Calculated properties

1. ZnSnAs2 (110)/CdSnAs2 (110) interface: r2SCAN+rVV10 (remark: not checked against measurements) Ev(ZnSnAs2) - Ev(CdSnAs2) 0.11 eV, Ec(ZnSnAs2) - Ec(CdSnAs2) 0.39 eV
2. Tb/3C-SiC (001): r2SCAN interface energy E_int 0.71 J m-2
3. PtSn (10-10) on a NdPdBi (110) substrate: r2SCAN+rVV10 with HSE06 band edges (remark: this method failed a lab check: a barrier's change between two metals on one substrate; 4f levels left out) Schottky barrier to the conduction band 0.34 eV, Schottky barrier to the valence band -0.13 eV
4. Bi (0001) on wolframite-structured MgWO4 (−111): r2SCAN+rVV10 metal–substrate distance 2.25 Å
5. crystalline AlRu on a-HfO2, interfacial oxygen 2 nm⁻²: r2SCAN (remark: a learned potential made the glass; this method failed its lab check) effective workfunction Φ_eff 4.153 eV
6. LaYO3 (100)/Ga7Te10 (01-12) interface: r2SCAN+rVV10 with HSE06 band edges Ev(LaYO3) - Ev(Ga7Te10) -1.66 eV, Ec(LaYO3) - Ec(Ga7Te10) 3.21 eV
7. SnS/ZrSe2 heterobilayer: r2SCAN+rVV10 (remark: unreliable, as it has next to no gap) interface binding energy 18.29 meV Å⁻², d_int 3.259 Å, interface dipole Δ -0.433 eV
8. C2/m TaSb2(001) on P21/c GeS2(001): r2SCAN+rVV10 (remark: this method failed a lab check: work of separation) work of separation 1.83 J m-2
9. HfSe3 (001) deposited on CaGe2O5 (10-1): r2SCAN+rVV10 work of separation 0.37 J m-2, shortest interfacial contact distance 2.88 Å, interface dipole Δ -0.02 eV
10. I4/mmm Nd2O2Te(103) on F-43m ZnTe(110): r2SCAN+rVV10 with HSE06 band edges (remark: 4f levels left out) Ev(Nd2O2Te) - Ev(ZnTe) -0.39 eV, Ec(Nd2O2Te) - Ec(ZnTe) -0.25 eV
11. Pm-3m LaPd3(100) on Fm-3m ScSb(100): r2SCAN+rVV10 work of separation 3.02 J m-2, shortest interfacial contact distance 2.78 Å, ΔΦ (LaPd3 relative to ScSb) 0.55 eV
12. AlInP2 (112) [zincblende (110)]/ZnO (11-20) interface: r2SCAN+rVV10 with HSE06 band edges Ev(AlInP2) - Ev(ZnO) 1.54 eV, Ec(AlInP2) - Ec(ZnO) 1.21 eV
13. YAg (110) deposited on Ge2Sb2Te5 (0001): r2SCAN+rVV10 (remark: this method failed a lab check: work of separation) work of separation 1.32 J m-2
14. largely disordered Zn3Ir on a-ZrO2, interfacial oxygen 7 nm⁻²: r2SCAN (remark: a learned potential made the glass; this method failed its lab check) effective workfunction Φ_eff 4.848 eV
15. I4/mcm CuAl2(110) on R-3 CaPdF6(01-12): r2SCAN+rVV10 with HSE06 band edges (remark: this method failed a lab check: a barrier's change between two metals on one substrate) Schottky barrier to the conduction band 1.94 eV, Schottky barrier to the valence band 2.50 eV
16. Al(111) on HfO2(101) (tetragonal zirconia structure): r2SCAN+rVV10 with HSE06 band edges Schottky barrier to the conduction band 2.08 eV; vs experimental value: Al on HfO2: Schottky barrier for electrons 2.3 eV (film, Al/HfO2/SiO2/Si stack, internal photoemission)